Calculated properties

Calculations on V15GeP64 in C2 with DFT (r2SCAN) yield a K0 of 82 GPa.

Calculations on MgPtSi in Pnma with DFT (r2SCAN) yield a K0 of 132 GPa.

With DFT (r2SCAN), we obtain for SrInP in P4/nmm a K0 of 39 GPa.

Calculations on Hf11TiO12N8 in Pmm2 with DFT (r2SCAN) yield a K0 of 192 GPa.

Calculations on PbY4N3 in P63/mmc with DFT (r2SCAN) yield a K0 of 122 GPa.

Calculations on V3Mn3Si2 in R32 with DFT (r2SCAN) yield a K0 of 87 GPa.

With DFT-PBEsol, we obtain for In4SbAs3 in P-43m a K0 of 52 GPa.

With r2SCAN+rVV10, we obtain for chalcopyrite BeSiAs2 a K0 of 86 GPa.

With r2SCAN+rVV10, we obtain for Hf2Se in P4/nmm a K0 of 105 GPa.

With DFT (r2SCAN), we obtain for Sc2Fe3Al in P63/mmc a K0 of 103 GPa.

Calculations on CuGa in Pnma with DFT (r2SCAN) yield a K0 of 109 GPa.

With DFT (r2SCAN), we obtain for Hf2CP in P63/mmc a K0 of 192 GPa.

With r2SCAN+U+rVV10, we obtain for VReOF5·4H2O in P21 a K0 of 36 GPa.

With DFT (r2SCAN), we obtain for GaAl3 in Pm-3m a K0 of 83 GPa.

With DFT (r2SCAN), we obtain for La2O in P4/mmm a K0 of 74 GPa.

With r2SCAN+rVV10, we obtain for CaGaP in Pnma a K0 of 60 GPa.

With DFT (r2SCAN), we obtain for delafossite SmCuO2 a K0 of 123 GPa.

Calculations on BiGeTe3 in R-3 with r2SCAN+rVV10 yield a K0 of 24 GPa.

Calculations on BGGS in P1 with r2SCAN+rVV10 yield a K0 of 40 GPa.

Calculations on (H3O)4RhHfF12 in P-1 with r2SCAN+rVV10 yield a K0 of 15 GPa.

With DFT (r2SCAN), we obtain for Hf2Cu2Ga3 in I4/mmm a K0 of 116 GPa.

With DFT (r2SCAN), we obtain for Cd15Be8TaO24 in P1 a K0 of 109 GPa.

Calculations on BaPdF4 in I4/mcm with DFT (r2SCAN) yield a K0 of 62 GPa.

With DFT (r2SCAN), we obtain for RaGe4O9 in P321 a K0 of 98 GPa.

Calculations on Ba7Mn6O19 in C2/m with DFT (r2SCAN) yield a K0 of 112 GPa.

Calculations on Ta2As4O15 in P21 with DFT (r2SCAN) yield a K0 of 35 GPa.

With DFT (r2SCAN), we obtain for Zn3Mo2O9 in P21/m a K0 of 51 GPa.

Calculations on Pb2(PO4)I in P21/c with DFT (r2SCAN) yield a K0 of 28 GPa.

Calculations on NbW2B4 in Immm with DFT (r2SCAN) yield a K0 of 337 GPa.

Calculations on orthorhombic-I zirconium dioxide with DFT (r2SCAN) yield a K0 of 225 GPa. When it is measured, the bulk modulus is 220 GPa (orthorhombic-I, powder, isothermal, high-pressure phase, extrapolated to zero pressure, K' assumed 5, diamond anvil cell XRD).

With DFT (r2SCAN), we obtain for SrMgAsF in P4/nmm a K0 of 53 GPa.

With DFT (r2SCAN), we obtain for strontium orthoborate in Pnnm a K0 of 85 GPa.